non-crystalline In-Ga oxide of metal composition In:Ga = 1:5, O atom (bonded to 1 In and 2 Ga; 3.39 Å from the defect) (the lower in coupling of 2 such) at interstitial H (charge -1; as a hydroxyl; nearest metals Ga at 2.6 Å, Ga at 2.6 Å, Ga at 2.7 Å, Ga at 2.8 Å and Ga at 3.0 Å)
functional: DFT (r2SCAN)
remark: such values missed their lab check; a learned potential made the glass; metals trap two of the electrons, and in HSE06 such forms are almost never as stable as charge +1; includes a lasting rearrangement of the glass
quadrupole coupling C_Q of ¹⁷O: 4.24 MHz
field-gradient asymmetry η: 0.48

amorphous In-Ga-Zn-O (In:Ga:Zn = 4:1:1), O atom (bonded to 1 In, 1 Ga and 2 Zn; 3.35 Å from the defect) at interstitial H (charge -1; as H on metal; nearest metals Zn at 1.8 Å, In at 1.8 Å, Zn at 3.2 Å, Ga at 3.4 Å and Ga at 3.7 Å)
functional: HSE06 on r²SCAN geometries
remark: such values missed their lab check; a learned potential made the glass; usually not the lowest form at this charge; includes a lasting rearrangement of the glass
quadrupole coupling C_Q of ¹⁷O: -3.84 MHz

amorphous In-Ga-Zn-O (In:Ga:Zn = 2:1:3), O atom (bonded to 2 In and 2 Zn; 2.93 Å from the defect) at an O vacancy holding one H (charge +1; as H on metal; the missing O was bonded to 1 In, 1 Ga and 1 Zn; nearest metals Zn at 1.9 Å, In at 2.2 Å, In at 3.0 Å, Zn at 3.1 Å and Zn at 3.1 Å)
functional: LAK on r²SCAN geometries
remark: such values missed their lab check; a learned potential made the glass; includes a lasting rearrangement of the glass
quadrupole coupling C_Q of ¹⁷O: 3.01 MHz

non-crystalline Ga-Zn oxide of metal composition Ga:Zn = 2:1, O atom (bonded to 3 Ga at 1.86 to 2.21 Å), pristine, quenched model 4
functional: DFT (r2SCAN)
remark: such values missed their lab check; a learned potential made the glass
quadrupole coupling C_Q of ¹⁷O: 6.56 MHz
field-gradient asymmetry η: 0.26

non-crystalline In-Ga oxide of metal composition In:Ga = 2:1, O atom (bonded to 3 In; 3.95 Å from the defect) at an O vacancy (charge 0; the missing O was bonded to 2 In and 1 Ga; nearest metals Ga at 1.6 Å, In at 2.0 Å, In at 2.6 Å, In at 3.1 Å and In at 3.4 Å)
functional: LAK on r²SCAN geometries
remark: such values missed their lab check; a learned potential made the glass
quadrupole coupling C_Q of ¹⁷O: 5.23 MHz

amorphous In-Ga-Zn-O (In:Ga:Zn = 1:3:2), O atom (bonded to 1 In, 1 Ga and 2 Zn; 2.87 Å from the defect) at interstitial H (charge +1; as a hydroxyl; nearest metals Ga at 2.4 Å, In at 2.5 Å, In at 2.5 Å, Zn at 2.7 Å and Ga at 2.9 Å)
functional: HSE06 on r²SCAN geometries
remark: such values missed their lab check; a learned potential made the glass
quadrupole coupling C_Q of ¹⁷O: -3.72 MHz

non-crystalline Ga-Zn oxide of metal composition Ga:Zn = 1:5, O atom (bonded to 4 Zn; 3.92 Å from the defect) at interstitial H (charge -1; as a hydroxyl; nearest metals Zn at 2.5 Å, Zn at 2.5 Å, Zn at 3.3 Å, Zn at 3.4 Å and Zn at 3.6 Å)
functional: HSE06 on r²SCAN geometries
remark: such values missed their lab check; a learned potential made the glass; it may ionize in a larger cell; metals trap two of the electrons, and in HSE06 such forms are almost never as stable as charge +1
quadrupole coupling C_Q of ¹⁷O: 1.83 MHz

amorphous In-Ga-Zn-O (In:Ga:Zn = 3:2:1), O atom (bonded to 3 In; 3.67 Å from the defect) at an O vacancy (charge +2; the missing O was bonded to 4 In; nearest metals In at 2.4 Å, In at 2.4 Å, In at 2.6 Å, In at 2.7 Å and Ga at 3.3 Å)
functional: DFT (r2SCAN)
remark: such values missed their lab check; a learned potential made the glass; includes a lasting rearrangement of the glass
quadrupole coupling C_Q of ¹⁷O: 5.36 MHz
field-gradient asymmetry η: 0.21